DFT results

compound & space group & system & method & remark & mean electron mass [electron masses] \\
\hline
beta-TeO2 & Pbca & -4.5% biaxial strain in the (001) plane & r2SCAN+D3(BJ) & - & 0.50 \\
YSc$_{3}$In$_{2}$N$_{6}$ & Amm2 & (001) in-plane biaxial strain of -3.6% & PBEsol & doubtful & 0.30 \\
LiHg$_{2}$InSe$_{2}$S$_{2}$ & P$\bar{4}$ & (001) in-plane biaxial strain of +2% & PBEsol & - & 0.09 \\
ZnGaAlS4 & I-4 & at 2 GPa & PBEsol & - & 0.32 \\
Pb$_{4}$Sn$_{2}$S$_{3}$Se$_{3}$ & Cm & - & MS-PBEl & - & 0.14 \\
Ba$_{2}$SnTe$_{3}$ & P$\bar{3}$m1 & - & PBEsol & - & 0.24 \\
La$_{2}$TaNbO$_{8}$ & C2 & (100) in-plane biaxial strain of +1.6% & TASK & - & 2.68 \\
GeBr$_{4}$ (tetrabromogermane) & I$\bar{4}$2m & at 6 gigapascals & PBEsol+D3 & - & 0.53 \\
KCuSe & P4/nmm & - & PBEsol & doubtful: the gap is so narrow that the bands may be inverted & 0.09 \\
YSc$_{2}$AlN$_{4}$ & Cm & - & PBEsol & doubtful: the gap is so narrow that the bands may be inverted & 0.25 \\
alpha-stannous selenide & - & under +3.6% shear between [100] and [010] & rev-vdW-DF2 & - & 0.14 \\
BaHSeI & P6$_{3}$mc & - & r2SCAN & - & 0.71 \\